DFT results

Task: estimate the rev-vdW-DF2 on r2SCAN+rVV10 geometries result for one Kr atom in non-crystalline TiSi2O6 (at one cell's bottleneck, in a ring of 3 Ti, 4 Si and 7 O atoms, centred 2.19 Å from the nearest atom of the undisturbed glass, closest contact Kr to O 2.66 Å) (remark: not checked against measurements; a learned potential made the glass; counted from a lower form of the glass).
Answer: diffusion energy barrier ΔE_diff (top of the easiest pathway through the glass, with the lowest-energy site as zero) 1.96 eV

Task: estimate the PBE0-D3(BJ) on r2SCAN+rVV10 geometries result for one Ne atom in non-crystalline La2Si2O7 (bottleneck geometry for a single cell: centre to nearest atom of the empty glass 1.87 Å, shortest guest–glass separation Ne···O 2.37 Å) (remark: not checked against measurements; a learned potential made the glass; bonds of the glass change; the gas only turns or shifts at the saddle; counted from a lower form of the glass; a structure isn't fully relaxed; the top is approximate, as no saddle converged).
Answer: diffusion energy barrier ΔE_diff (top of the easiest pathway through the glass, with the lowest-energy site as zero) 1.47 eV